DFT results

When ordered Ga0.625Al0.375Sb0.5As0.5 (#38) (uniaxial strain ∥ [100]: +1.5%) is calculated with mBEEF, the calculated minimum direct band gap is 0.552 eV. We ran hybrid DFT (HSE06) on LuMoO4Br (#2) (uniaxial strain ∥ [001]: -0.8%) and found that its calculated minimum direct band gap is 3.324 eV, its strain energy is 0.346 meV per atom and its σ (uniaxial, tension positive) is -0.790 GPa. When Sr2Sc2O5 (#12) (5 GPa) is calculated with hybrid DFT (HSE06), the calculated minimum direct band gap is 5.098 eV. We ran DFT (LDA) on Ag2HgSnSTe3 (#8) (6 GPa) and found that its calculated minimum direct band gap is 0.323 eV. When ordered Cd0.5Mg0.5Se0.25Te0.75 (#156) (applied [1-100]–[11-20] shear of +3%) is calculated with DFT (LDA), the calculated minimum direct band gap is 0.910 eV. As measured, unstrained SrO (NaCl type, Fm-3m) has a smallest direct gap of 5.79 eV (single crystal, 2 K, direct gap at X point). We ran DFT-PBEsol on rock salt SrO (uniaxial strain ∥ [111]: -2.4%) and found that its calculated minimum direct band gap is 3.190 eV. We ran DFT-PBEsol on MgCd2HgTe4 (Pm) and found that its calculated minimum direct band gap is 0.488 eV. We ran DFT-PBEsol on SnNb2O6 (C2/c) (-1.5% biaxial strain in the (001) plane) and found that its calculated minimum direct band gap is 1.740 eV.